First-principles data

When a shorted capacitor of polar (Pca21) Hf0.5Zr0.5O2 (001) between Mo(110) electrodes (8 cation planes thick, ordered alloy, bcc Mo strained to fit the film, single domain, polarization counted from cubic fluorite, with Sn in place of all the outermost cations at its top interface, polarized away from the top interface) is calculated with PBEsol on r2SCAN+rVV10 geometries (remark: not checked against measurements; an interface reacted), the out-of-plane electric field Ez inside the film (negative if antiparallel to P) is -4.8 MV/cm.
When the Hf(0001)/w-ZnO(0001)/Hf(0001) junction in short circuit (N = 8 cation planes, hexagonal close-packed Hf strained to the film, monodomain) is calculated with RPBE on r2SCAN+rVV10 geometries (remark: not checked against measurements; an interface reacted; sensitive to the k-mesh; a band edge is near the Fermi level in r2SCAN+rVV10, so carriers may spill into the film), the out-of-plane electric field Ez inside the film (negative if antiparallel to P) is 1.1 MV/cm.
We ran self-consistent HSE06 on r2SCAN+rVV10 geometries on a shorted capacitor of polar (Pca21) ZrO2 (001) between Pd(111) electrodes (8 cation planes thick, fcc Pd strained to fit the film, abrupt single-domain model, polarization counted from cubic fluorite) (remark: not checked against measurements; the electrode is strained by up to 5.9%; a hybrid is unreliable in the metal) and found that its out-of-plane electric field Ez inside the film (negative if antiparallel to P) is 4.1 MV/cm.
When a shorted capacitor of tetragonal (P4mm) PbTiO3 (001) between Ag(001) electrodes (16 cation planes thick, ending in TiO2 below and PbO above, fcc Ag strained to fit the film, abrupt single-domain model, polarized toward the top interface) is calculated with LDA on r2SCAN+rVV10 geometries (remark: not checked against measurements; the electrode is strained by up to 5.0%; sensitive to the k-mesh; a band edge is near the Fermi level in r2SCAN+rVV10, so carriers may spill into the film), the out-of-plane electric field Ez inside the film (negative if antiparallel to P) is -2.7 MV/cm.
When a shorted capacitor of wurtzite Zn0.67Mg0.33O (0001) between W(110) electrodes (8 cation planes thick, ordered alloy with zigzag chains of the rarer cation, bcc W strained to fit the film, single domain) is calculated with r2SCAN+rVV10 (remark: not checked against measurements; the electrode is strained by up to 5.7%; an interface reacted; carriers spilled into the film in r2SCAN+rVV10, so barriers and fields reflect a pinned band edge, not the interface), the out-of-plane electric field Ez inside the film (negative if antiparallel to P) is 3.8 MV/cm.
When FE Hf0.5Zr0.5O2(111) (Pca2_1) between (111)-oriented iridium plates with no voltage across them (6 cation planes thick, ordered alloy, fcc Ir strained to fit the film, abrupt single-domain model, polarization counted from cubic fluorite, with 1/2 O added for each outermost cation at its top interface, polarized away from the top interface) is calculated with r2SCAN+rVV10 (remark: not checked against measurements), the out-of-plane electric field Ez inside the film (negative if antiparallel to P) is -4.1 MV/cm.
We ran RPBE on r2SCAN+rVV10 geometries on FE Hf0.5Zr0.5O2(111) (Pca2_1) between (111)-oriented rhodium plates with no voltage across them (6 cation planes thick, ordered alloy, fcc Rh strained to fit the film, abrupt single-domain model, polarization counted from cubic fluorite, with 1/2 F added for each outermost cation at its top interface, polarized away from the top interface) (remark: not checked against measurements) and found that its out-of-plane electric field Ez inside the film (negative if antiparallel to P) is 0.6 MV/cm.
We ran r2SCAN+rVV10 on a shorted MIM structure with ZrN(001) plates and a (001)-oriented Pca2_1 Hf0.5Zr0.5O2 insulator (abrupt monodomain MFM stack, ordered alloy of 8 cation layers, rs-ZrN strained to the ferroelectric's lattice, P with respect to cubic fluorite) (remark: not checked against measurements) and found that its out-of-plane electric field Ez inside the film (negative if antiparallel to P) is 0.0 MV/cm.
We ran r2SCAN+rVV10 on FE Hf0.5Zr0.5O2(001) (Pca2_1) between (001)-oriented nickel plates with no voltage across them (8 cation layers, ordered cation arrangement, fcc nickel pseudomorphic to the film, single ferroelectric domain, abrupt junctions, P relative to centrosymmetric cubic fluorite) (remark: not checked against measurements) and found that its out-of-plane electric field Ez inside the film (negative if antiparallel to P) is 2.5 MV/cm.
When a shorted capacitor of monoclinic (P21/c) ZrO2 (001) between Pt(110) electrodes (8 cation planes thick, clamped to the polar phase's lattice, twofold axis a along the polar phase's long axis, fcc Pt strained to fit the film, abrupt single-domain model) is calculated with LDA on r2SCAN+rVV10 geometries (remark: not checked against measurements; the electrode is strained by up to 5.3%; an electrode reconstructed), the OOP electric field magnitude in the film is 0.8 MV/cm.
We ran PBEsol on r2SCAN+rVV10 geometries on a shorted capacitor of wurtzite Al0.67Sc0.33N (0001) between Mo(110) electrodes (8 cation planes thick, ordered alloy with zigzag chains of the rarer cation, bcc Mo strained to fit the film, single domain, with 1/3 O added for each outermost cation at its top interface, polarized toward the top interface) (remark: not checked against measurements; an interface reacted) and found that its out-of-plane electric field Ez inside the film (negative if antiparallel to P) is 1.4 MV/cm.
We ran PBEsol on r2SCAN+rVV10 geometries on a wurtzite-phase Al0.67Sc0.33N (0001) layer between two grounded Ti-terminated TiN (111) contacts (8 cation planes thick, ordered alloy with zigzag chains of the minority cation, rock-salt TiN strained to the film, abrupt single-domain model, W replacing the metal in the electrode's first plane at the top interface, P pointing toward the top interface) (remark: not checked against measurements; the electrode is strained by up to 5.6%; an electrode reconstructed) and found that its out-of-plane electric field Ez inside the film (negative if antiparallel to P) is 3.8 MV/cm.
We ran LDA on r2SCAN+rVV10 geometries on a ferroelectric o-phase (Pca21) Hf0.5Zr0.5O2 (111) layer between two grounded Ru (0001) contacts (6 cation planes thick, ordered alloy, hcp Ru strained to fit the film, abrupt single-domain model, polarization counted from cubic fluorite, with Zn in place of all the outermost cations and 1 O removed for each outermost cation at its top interface, polarized toward the top interface) (remark: not checked against measurements) and found that its out-of-plane electric field Ez inside the film (negative if antiparallel to P) is 4.9 MV/cm.
When a shorted capacitor of polar (Pca21) Hf0.5Zr0.5O2 (001) between VN(110) electrodes (8 cation planes thick, ordered alloy, rock-salt VN strained to fit the film, single domain, polarization counted from cubic fluorite) is calculated with RPBE on r2SCAN+rVV10 geometries (remark: not checked against measurements; the electrode is strained by up to 6.4%; an electrode reconstructed; an interface reacted), the out-of-plane electric field Ez inside the film (negative if antiparallel to P) is -0.6 MV/cm.
We ran r2SCAN+rVV10 on a shorted capacitor of polar (Pca21) HfO2 (001) between W(110) electrodes (8 cation planes thick, bcc W strained to fit the film, abrupt single-domain model, polarization counted from cubic fluorite, with 1/2 N added for each outermost cation at its top interface, polarized away from the top interface) (remark: not checked against measurements) and found that its out-of-plane electric field Ez inside the film (negative if antiparallel to P) is 2.3 MV/cm.
When a short-circuited TiN(111)/ZrO2(001)/TiN(111) capacitor with a polar Pca2_1 film and Ti-terminated electrodes (8 cation planes thick, rock-salt TiN strained to fit the film, abrupt single-domain model, polarization counted from cubic fluorite, with 1/2 H added for each outermost cation at its top interface, polarized away from the top interface) is calculated with LDA on r2SCAN+rVV10 geometries (remark: not checked against measurements; a band edge is near the Fermi level in r2SCAN+rVV10, so carriers may spill into the film), the out-of-plane electric field Ez inside the film (negative if antiparallel to P) is -1.8 MV/cm.